With DFT (r2SCAN), we obtain for GaFeMnV (F-43m) (remark: doubtful) a minimum optical phonon frequency ω_min at the Γ point (imaginary modes negative) of 162.7 cm-1. With DFT-PBEsol, we obtain for Cd2Zn4Se3Te3 (P3m1) a minimum optical phonon frequency ω_min at the Γ point (imaginary modes negative) of 22.52 cm-1.